Calculated properties

* Cu₂MgO₄ in C2/c: DFT-r2SCAN computed smallest direct band-gap energy Eg,dir 0.92 eV
* Fe2Pt in I41/amd: DFT-r2SCAN formation energy -0.22 eV atom⁻¹
* Zr₄MoCoSi₂ in I4/mcm: DFT-r2SCAN magnetic moment per atom 0.15 μB/atom
* LuPtGa in P6̄2m: DFT-r2SCAN formation energy -1.17 eV atom⁻¹